First-principles data

- Ta2S3(10-2) surface [P2_1/m, no. 11], S-terminated, with Ta (out of TaS) and S beneath and, on the other side, terminated by S (out of TaS), with Ta, S, Ta, TaS and S beneath: DFT (r2SCAN) γ_avg 0.71 J/m^2, mean direction-averaged surface stress (tensile positive) 0.5 N/m
- Bi4O7 [P-1, no. 2]: DFT (r2SCAN) energy above the hull (EAH) 0.0 meV per atom, cohesive energy Ec 3.83 eV atom⁻¹, calculated density 9.15 g/cm3, E_form (SOC) -1.026 eV atom⁻¹